DFT results

TlTaF6 [#166] by MS1 (remark: doubtful) → electron band mass 2.43 m_e
WMo5Al2 [P-4m2], neutral Mo vacancy (site 1 of 2), 32-atom cell, from the pure elements by HSE06 (remark: doubtful: it includes the strain energy of another functional's geometry) → ΔE_f 3.88 eV
YRuSi [Pnma], (010) surface, 8.6 Å film by r²SCAN → surface energy σ 1.73 J m-2
Mg2Cd3SeSTe3 [#20] by HSE06 → average distance between S and its 4 nearest neighbours 2.588 Å